rVV10 predicts that C14H14N4Se6 [P-1] has an electronic density of states near the Fermi level (within about 0.4 eV) of 0.144 states/eV per atom.

DFT-r2SCAN predicts that the Ba-Au-Al compound BaAu2Al2 [P4/nmm] (at 0.5 GPa) has a cell volume per atom of 23 A^3/atom.

r²SCAN+rVV10 gives the zirconium tin sulfide ZrSn2S6 [P-3m1] a hole conductivity effective mass (directional harmonic mean) of 0.995 m_e.

DFT (LDA) predicts that FeCo3B4 [Pmm2] has a ΔHf of -0.5 eV atom⁻¹.